Calculated properties

Calculations on the HfI4/SiH2I2 thermal ALD process for HfSi on Si-terminated HfSi(210) (b < c < a setting) (doses: 10 Pa for 2 s then 100 Pa for 10 s, with 5 s purges) with a mean-field microkinetic model on rev-vdW-DF2 (worse than guessing on published processes) (remark: this model missed its lab check; some by-products' volatility is assumed; no growth of HfSi; that may be false, as this functional puts deposition too far uphill) yield a net Hf atom uptake per ALD cycle at 100 °C of 0.00 atoms/nm², a net Si atom uptake per ALD cycle at 100 °C of 0.00 atoms/nm², a net Hf atom uptake per ALD cycle at 200 °C of 0.00 atoms/nm², a net Si atom uptake per ALD cycle at 200 °C of 0.00 atoms/nm², a net Hf atom uptake per ALD cycle at 300 °C of 0.00 atoms/nm² and a net Si atom uptake per ALD cycle at 300 °C of 0.00 atoms/nm².